Computed values

Compound	Space group	System	Method	Remark	Result	observed
monoclinic Y3Sc2InN6	Pm	shear strain of +1.8% between the [100] and [010] directions	GGA-PBE	-	hole mass (harmonic mean over directions) 0.440 m_e	-
Ta2O5	Cm	+1.6% uniaxial strain along [001], other dimensions held	GGA-PBE	-	hole mass (harmonic mean over directions) 2.277 m_e; energy relative to the unstrained cell 2.970 meV/atom; uniaxial stress, positive in tension 4.894 GPa	-
tetragonal Ba2SrHf3O9	P4/mmm	-	PBE+U	doubtful	hole mass (harmonic mean over directions) 1.315 m_e	-
monoclinic ScInN2	Cm	-	GGA-PBEsol	doubtful	hole mass (harmonic mean over directions) 0.499 m_e	-
CO2	P63/mmc	-	mBJ	doubtful	hole mass (harmonic mean over directions) 1.335 m_e	-
t-hafnia	-	-	PBE+U	doubtful	hole mass (harmonic mean over directions) 1.232 m_e	-
rhombohedral lithium scandium tetrafluoride (LiScF4)	R-3m	shear strain of +3% between the [0001] and [1-100] directions	vdW-DF2	-	hole mass (harmonic mean over directions) 2.463 m_e; energy relative to the unstrained cell 1.286 meV/atom; shear stress 1.223 GPa	-
B1 lead(II) sulfide	-	-	GGA-PBE	-	hole mass (harmonic mean over directions) 0.108 m_e	hole mass = 0.1 m_e (halite, density-of-states)
monoclinic SnSi7C8	Pm	+1.5% isotropic strain within the (001) plane	GFN1-xTB (tight binding)	-	hole mass (harmonic mean over directions) 1.270 m_e; energy relative to the unstrained cell 7.464 meV/atom; mean in-plane stress, positive in tension 6.753 GPa	-
hexagonal MoSeTe	P-6m2	biaxially strained by +2.25% in the (0001) plane, cell otherwise fixed	GGA-PBEsol	doubtful: the gap is so narrow that the bands may be inverted	hole mass (harmonic mean over directions) 0.854 m_e	-
cubic perovskite barium zirconate	-	-0.8% [110] uniaxial strain	GGA-PBEsol	doubtful	hole mass (harmonic mean over directions) 1.166 m_e	-
tetragonal Sr2HfZrO6	P4/mmm	at the lattice parameters of Ba2HfZrO6	r²SCAN	doubtful	hole mass (harmonic mean over directions) 1.334 m_e	-
orthorhombic InGaSTe	Pmn2_1	-1.5% [100] uniaxial strain	RPBE	-	hole mass (harmonic mean over directions) 0.378 m_e	-
hexagonal BaAlBO3F2	P-62c	-1.5% isotropic strain within the (0001) plane	GGA-PBEsol	doubtful	hole mass (harmonic mean over directions) 3.737 m_e	-
Na3CaBiSe4	P-43m	-	GGA-PBE	doubtful	hole mass (harmonic mean over directions) 1.409 m_e	-
Al4PSb3	Amm2	on the lattice of Ga4PSb3	GGA-PBE	-	hole mass (harmonic mean over directions) 0.182 m_e	-